DFT results

DFT (LDA) gives the (0001) surface of Ag6Al (R-3) (7.0 Å film) an E_vac − EF of 4.86 eV. MACE-MPA-0 (machine-learned potential) predicts that Fe substituting for Mo in Mo2C (P-31m) (1 in 18) has a substitutional energy of 0.58 eV. DFT-r2SCAN predicts that Ta₂NbMoCo₈ (P3m1) has a density of states N(E) averaged over approximately EF ± 0.4 eV of 1.108 states/eV per atom, a degree of spin polarisation around EF of -27.28 % and a maximum local spin moment of 1.791 Bohr magnetons. DFT-HSE06 predicts that the (100) surface of B5As3Sb2 (C2) (7.8 Å film) has a calculated direct band gap of 0.766 eV. DFT-HSE06 predicts that a neutral Yb-site vacancy (V(Yb)) (site 3 of 3) in Yb₅Ag₃ (Fmmm) (32-atom cell) has a density of states N(E) averaged over approximately EF ± 0.4 eV of 0.517 states/eV per atom. DFT-r2SCAN gives CrCo₄ (110) (I4/m) (7.7 Å film) a magnetization M of 1.95 μB per atom. DFT-r2SCAN predicts that EuHBr (P4/nmm) has a ΔEf of -1.64 eV atom⁻¹. DFT-PBEsol predicts that Ti₄Ta₄W₃ (110) (C2/m) (13.4 Å film) has an E_vac − EF of 4.40 eV. rVV10 gives V₂MoSe₆ (P-1) a density of states N(E) averaged over approximately EF ± 0.4 eV of 0.497 states/eV per atom. vdW-DF-cx gives NaAgCdSe₂ (11-20) (P3m1) (8.7 Å film) a VBM depth below vacuum of 5.04 eV. DFT-HSE06 predicts that Si substituting for As (next to 1 Ga and 3 In) in In2Ga2BAs5 (R3m) (20% Si) has a density of states N(E) averaged over approximately EF ± 0.4 eV of 0.129 states/eV per atom. DFT-PBEsol gives FeCoPd₂P₂ (P-4m2) a density of states N(E) averaged over approximately EF ± 0.4 eV of 0.628 states/eV per atom.